Calculated properties

| Crystal | Space group | System | Method | Remark | Ionisation energy [eV] |
|---|---|---|---|---|---|
| Ti₂ZrHfS₈ | C2/m, no. 12 | two-dimensional crystal, 1 layer | r2SCAN+D3(BJ) | - | 6.42 |
| Pb3Sn2S3Se2 | I4mm | (110) surface, 5.9 Å film | WC | - | 4.46 |
| TlAg₂NaSe₂ | P-3m1, no. 164 | (11-20)-oriented surface, 6.7 Å film | WC | - | 4.87 |
| SrCuMnSe3 | Cmcm | (110) surface, 3.7 Å film | r²SCAN | - | 4.89 |
| CdSr₂O₃ | P-3m1, no. 164 | (10-10)-oriented surface, 12.3 Å film | r2SCAN+D4 | - | 3.97 |
| TlMoOI₄ | C2, no. 5 | two-dimensional crystal, 2 layers | TASK | not the ground state | 5.75 |
| In₅P₄As | I-4, no. 82 | (100)-oriented surface, 14.0 Å film | AM05 | - | 4.29 |
| AlLiP₂S₆ | - | Te_P in a sheet, 1 in 8 | HSE | - | 6.15 |